Calculated properties

Q: What does RPBE on r²SCAN geometries give for an added Ir atom in a-W₄N (atom relaxed after insertion at the largest voids, unweighted mean over sites) (remark: the same calculation in r2SCAN missed its lab check; a learned potential made the glass; single hops understate the barrier to diffusion)?
A: The lowest single-hop migration barrier is 1.83 eV and the solution energy at the transition state of the lowest-barrier hop (bulk Ir reference) is 1.90 eV.

Task: estimate the PBEsol on r²SCAN geometries result for an extra Si atom in amorphous TiN (relaxed from the largest voids, mean over sites) (remark: the same calculation in r2SCAN missed its lab check; a learned potential made the glass; the glass settled further at some sites; single hops understate the barrier to diffusion).
Answer: lowest single-hop migration barrier 1.98 eV and solution energy at the transition state of the lowest-barrier hop (bulk Si reference) 2.04 eV

Q: What does r2SCAN meta-GGA give for an added Ag atom in a-Ru₃₇Ta₃₇N₂₆ (atom relaxed after insertion at the largest voids, unweighted mean over sites) (remark: this method missed its lab check; a learned potential made the glass; single hops understate the barrier to diffusion)?
A: The lowest single-hop migration barrier is 1.63 eV and the solution energy at the transition state of the lowest-barrier hop (bulk Ag reference) is 3.99 eV.

Q: What does r2SCAN meta-GGA give for an extra Ta atom in amorphous WN (relaxed from the largest voids, mean over sites) (remark: this method missed its lab check; a learned potential made the glass; other atoms move most in some hops; single hops understate the barrier to diffusion)?
A: The lowest single-hop migration barrier is 1.50 eV and the solution energy at the transition state of the lowest-barrier hop (bulk Ta reference) is 0.37 eV.